Simulation summary

formula  symmetry  theory  remark  formation energy [eV atom⁻¹]
RbSrMg4  F-43m, #216  r2SCAN+D3(BJ)  doubtful: it includes the strain energy of another functional's geometry  0.09
ZrTa3C4  I4/mmm, #139  GAM  -  -0.10
Zr4N4At3Br  Fmm2, #42  r2SCAN+D3(BJ)  -  -1.74
Mo3Al  Immm, #71  r2SCAN+SOC  -  -0.11
MgZnCdO3  P1, #1  HSE  -  -1.74
Ti3TaNb2Mo3Al3  Cmm2  PET-OMAD-S (machine-learned potential)  -  -0.28
In2CrN3  C2/m, #12  r²SCAN  -  -0.09
Rb2Pt3Se4  Fmmm, #69  HSE  -  -0.87
GaBiSSe3  P1, #1  DFT-LDA  -  -0.31
Ga5AlP4As2  P3m1  WC  -  -0.23
VW2N3  P-62c, #190  SCAN+rVV10  doubtful: it includes the strain energy of another functional's geometry  -0.65
CaMg2Pd3  P4/mmm  optPBE-vdW  -  -0.71